3C-SiC (space group F-43m), W on Si's site, charge +1, 1 unpaired electron, no free-carrier scattering, 1e20 defects/cm³ by r2SCAN + T-matrix and Boltzmann transport (remark: this method missed its lab check on dopants that give free carriers; the defect's scattering is probably a little low; leaves out scattering by the defect's spin or reorientation; the force constants are rough) => lattice thermal conductivity at 300 K (with only the defect's force-constant change) 227 W/(m K)